{"formula": "hexagonal Y2Ru12Si7", "sg": "P-6, #174", "xc": "DFT-r2SCAN", "avg. Bader charge (Y) [e]": 1.78, "avg. Bader charge (Ru) [e]": -0.63, "avg. Bader charge (Si) [e]": 0.57}
{"formula": "wurtzite-derived Mg2SbN3", "sg": "Cmc21", "xc": "DFT-r2SCAN", "avg. Bader charge (Mg) [e]": 1.70, "avg. Bader charge (Sb) [e]": 2.31, "avg. Bader charge (N) [e]": -1.91}
{"formula": "tetragonal Zr2RuIr3Si4", "sg": "P-4m2, #115", "xc": "DFT-r2SCAN", "avg. Bader charge (Zr) [e]": 1.80, "avg. Bader charge (Ru) [e]": -1.03, "avg. Bader charge (Ir) [e]": -2.64, "avg. Bader charge (Si) [e]": 1.34}
{"formula": "orthorhombic Ti2Rh5Ge", "sg": "Pbam, #55", "xc": "DFT-r2SCAN", "avg. Bader charge (Ti) [e]": 1.56, "avg. Bader charge (Rh) [e]": -0.67, "avg. Bader charge (Ge) [e]": 0.25}
{"formula": "monoclinic Ce2VO2Se2", "sg": "C2/m, #12", "xc": "DFT-r2SCAN", "avg. Bader charge (Ce) [e]": 1.96, "avg. Bader charge (V) [e]": 1.36, "avg. Bader charge (O) [e]": -1.34, "avg. Bader charge (Se) [e]": -1.30}
{"formula": "tetragonal La2Co4InGe3", "sg": "P-4m2, #115", "xc": "DFT-r2SCAN", "avg. Bader charge (La) [e]": 1.51, "avg. Bader charge (Co) [e]": -0.26, "avg. Bader charge (In) [e]": -0.03, "avg. Bader charge (Ge) [e]": -0.65}
{"formula": "SrInSi", "sg": "P63/mmc", "xc": "DFT-r2SCAN", "avg. Bader charge (Sr) [e]": 1.36, "avg. Bader charge (In) [e]": -0.32, "avg. Bader charge (Si) [e]": -1.05}
{"formula": "Ruddlesden–Popper Cs3Pb2Br7", "xc": "r²SCAN+rVV10", "avg. Bader charge (Cs) [e]": 0.88, "avg. Bader charge (Pb) [e]": 1.17, "avg. Bader charge (Br) [e]": -0.71}
{"formula": "triclinic Mg2Ag2Au5", "sg": "P-1, #2", "xc": "DFT-r2SCAN", "avg. Bader charge (Mg) [e]": 1.62, "avg. Bader charge (Ag) [e]": -0.08, "avg. Bader charge (Au) [e]": -0.62}
{"formula": "monoclinic Ag4Au3In", "sg": "C2/m, #12", "xc": "DFT-r2SCAN", "avg. Bader charge (Ag) [e]": 0.08, "avg. Bader charge (Au) [e]": -0.29, "avg. Bader charge (In) [e]": 0.57}
{"formula": "monoclinic AgCd2GaSe4", "sg": "Cm, #8", "xc": "r²SCAN+rVV10", "avg. Bader charge (Ag) [e]": 0.33, "avg. Bader charge (Cd) [e]": 0.80, "avg. Bader charge (Ga) [e]": 1.09, "avg. Bader charge (Se) [e]": -0.75}
{"formula": "Rh5Zn4Si", "sg": "P4/mmm", "xc": "DFT-r2SCAN", "avg. Bader charge (Rh) [e]": -0.57, "avg. Bader charge (Zn) [e]": 0.47, "avg. Bader charge (Si) [e]": 0.99}
{"formula": "orthorhombic La3CeO4Cl4", "sg": "Pmm2, #25", "xc": "r²SCAN+U", "avg. Bader charge (La) [e]": 2.13, "avg. Bader charge (Ce) [e]": 2.12, "avg. Bader charge (O) [e]": -1.34, "avg. Bader charge (Cl) [e]": -0.79}
{"formula": "Ag3Zn2Al", "sg": "Cmmm", "xc": "DFT-r2SCAN", "avg. Bader charge (Ag) [e]": -0.60, "avg. Bader charge (Zn) [e]": 0.30, "avg. Bader charge (Al) [e]": 1.18}
{"formula": "orthorhombic HfTiGe4", "sg": "Amm2, #38", "xc": "DFT-r2SCAN", "avg. Bader charge (Hf) [e]": 1.51, "avg. Bader charge (Ti) [e]": 1.31, "avg. Bader charge (Ge) [e]": -0.71}
{"formula": "tetragonal SrMnGe", "sg": "P4/nmm, #129", "xc": "r²SCAN+rVV10", "avg. Bader charge (Sr) [e]": 1.30, "avg. Bader charge (Mn) [e]": 0.45, "avg. Bader charge (Ge) [e]": -1.75}